Simulation summary

- B₃P₂N (No. 63): GFN1-xTB (tight binding) (remark: doubtful: the cell and its end members may not have kept one structure) energy relative to the composition-weighted average of BN and BP in their P63/mmc forms 90.03 meV atom⁻¹